Formula, Space group, Case, Method, Remark, Result
Sc2RuIn, P4/mmm, "(001) surface, ending in In over Sc", r2SCAN meta-GGA, -, vacuum work function 3.82 eV
rock-salt potassium bromide, -, "migration of the K vacancy, q = -1", HSE06 hybrid DFT, -, single-hop diffusion barrier at the shortest hop distance of 4.67 Å 0.62 eV
Lu3CuO6, P-1, "(012) surface, ending in O over O and LuO, from the bulk band edges", HSE06 hybrid DFT, -, valence band maximum below the vacuum level 7.30 eV
rutile tin dioxide, P42/mnm, Ga-Ga pair (Ga_Sn–Ga_Sn), HSE06 hybrid DFT, shallow levels aren't counted, minimum stable defect charge q -2 e
(100)-oriented Ca2Au2InAl3 surface, Cm, "Ca-terminated, with In beneath", r2SCAN meta-GGA, -, vacuum work function 2.98 eV
SrS3 (strontium trisulfide), P-421m, "As substitutional on S (As_S), Wyckoff position 2c at (0, 0.5, 0.19), growth conditions giving the defect its lowest formation energy", r2SCAN with HSE06 band edges, further charges may be stable, formation energy (E_F = E_g/2) 1.04 eV
YIn3S6, P21/m, "Y antisite on the In site (Y_In), atomic position 2e: 0.98, 0.25, 0.7", r2SCAN with HSE06 band edges, -, number of unpaired electrons (q = +1) 1; number of unpaired electrons (q = 0) 0.00
LiCrBr4, P2/m, -, r2SCAN+U+rVV10, -, net spin moment 0.00 μB/atom
Ca2MnAl2Si3O12(OH), P21/m, "(10-1) surface, ending in half a plane of Al over O", r2SCAN+U, -, E_surf 1.54 J m-2
hexagonal molybdenum phosphide, -, isolated S solute atom, r2SCAN meta-GGA, it replaces P; with a chemical potential of -1.42 eV for the replaced atom, impurity solution energy relative to its pure element -0.87 eV
(010)-oriented Cu3GaV4O14 surface, P1, "O-terminated, with O, V (out of V2O), O, O, Cu and O beneath", r2SCAN+U, -, vacuum work function 7.12 eV
Cu2B2SeS3, C2, Se vacancy, r2SCAN with HSE06 band edges, -, trap level E_t − E_v (2+/0) 0.52 eV; trap depth E_c − E_t (2+/0) 2.05 eV; trap level E_t − E_v (0/-) 1.37 eV; trap depth E_c − E_t (0/-) 1.20 eV; trap level E_t − E_v (-/2-) 2.01 eV; trap depth E_c − E_t (-/2-) 0.56 eV